First-principles data

crystal; symmetry; system; experiment; functional; remark; result
Be2SnPbPAs3; P1; -; -; PET-OMat-S (machine-learned potential); -; average volume per atom 22.6 Å^3/atom
Ca1 Mn1 Sb2; #129; (001) biaxial strain, ε = +1.5%; -; PBEsol; -; magnetic moment per atom 0.00 μB/atom
Co1 Mo3 Ru4; #35; -; -; r2SCAN+rVV10; -; D(E) averaged from about 0.2 eV below to about 0.2 eV above EF 0.875 states/eV per atom
α-alane (aluminum trihydride); -; external pressure of 10 GPa; -; LDA; -; harmonic average of the effective mass of holes over crystal directions 0.672 m0
Ag2 Cl6 Li1 P1; #146; (0001) biaxial strain, ε = -1%; -; HSE06+D3; -; strain perpendicular to the (0001) plane 1.527 %
MoNbCN; P4/mmm; -; -; PBEsol; -; average volume per atom 10.4 Å^3/atom
Cd1 Mg1 O4 Sn2; #25; -; -; TASK; doubtful; harmonic average of the effective mass of holes over crystal directions 1.307 m0
pyrite-type silicon(IV) oxide; -; -; SiO2 (amorphous, fused silica): bulk modulus 37 GPa (approximate value); AM05; -; compression modulus 331 GPa
La2PdPtAu2Al4; Amm2; -; -; PBEsol; -; average volume per atom 20.0 Å^3/atom
Br2 Cl4 Cs1 Ir1 Rb1; #119; (001) biaxial strain, ε = +3.6%; -; GAM; -; magnetic moment per atom 0.11 μB/atom
C1 Ga1 Hf1 Mn1; #187; -; -; PBEsol; -; magnetic moment per atom 0.32 μB/atom
Nb1 Pd1 Si1; #62; ε = +2% along [100], all other strain components zero; -; r2SCAN; -; "D(E) averaged from about 0.4 eV below to about 0.4 eV above EF 0.526 states/eV per atom; strain energy per atom 5.418 meV atom⁻¹; uniaxial stress (tension positive) 5.606 GPa"
C1 S14; #166; -; -; rVV10; -; "strong-absorption onset (α = 10 μm⁻¹) 2.409 eV; reflectance (589 nm) 24.95 %; n at 589 nm 2.996; optical extinction coefficient at a wavelength of 589 nm 0.003; n at 193 nm 2.115; optical extinction coefficient at a wavelength of 193 nm 0.793"
O1 Sb3 Se3; #176; -; -; r2SCAN; -; average volume per atom 26.6 Å^3/atom
Bi1 Mn2 Na3 O6; #12; -; -; HSE06; -; "theoretical Eg (direct) 2.421 eV; largest on-site spin moment 3.748 μB"
C1 Se1; #62; -; -; r2SCAN+rVV10; -; average volume per atom 26.6 Å^3/atom